First-principles data

crystal & space group & case & functional & remark & substitution energy [eV] \\
\hline
triclinic Hf2NbTe8Ti & P1 & Br-on-Te substitution (Br_Te) (site 8 of 8), 1 in 16 & PET-OMAD-S (machine-learned potential) & doubtful: it includes the strain energy of another functional's geometry & -0.64 \\
BaSi4O9 & P-6c2 & Co substituting for Si (6-fold site), 1 in 8 & r²SCAN & - & 7.20 \\